{"compound": "Pt2PdTeS4Se", "space_group": "P1", "method": "r²SCAN", "remark": "doubtful: it includes the strain energy of another functional's geometry", "enthalpy of formation [eV/atom]": -0.37}
{"compound": "Ga2CdSe2Te2", "space_group": "C2", "method": "SCAN+rVV10", "enthalpy of formation [eV/atom]": -0.50}
{"compound": "Cu4W", "space_group": "R-3m", "method": "PET-OMat-S (machine-learned potential)", "enthalpy of formation [eV/atom]": 0.20}
{"compound": "InAlGa2N3As", "space_group": "Pm", "method": "HSE06", "remark": "doubtful: it includes the strain energy of another functional's geometry", "enthalpy of formation [eV/atom]": -0.35}
{"compound": "GaNi2Nb", "space_group": "P4/mmm", "method": "HSE06", "remark": "doubtful: it includes the strain energy of another functional's geometry", "enthalpy of formation [eV/atom]": -0.30}
{"compound": "Hg6S2Te3Se", "space_group": "P1", "method": "HSE06", "enthalpy of formation [eV/atom]": -0.24}
{"compound": "Zn6SSe2Te3", "space_group": "P3m1", "method": "r²SCAN", "enthalpy of formation [eV/atom]": -0.68}
{"compound": "NbTaK2O6", "space_group": "Imm2", "method": "HSE06", "enthalpy of formation [eV/atom]": -2.66}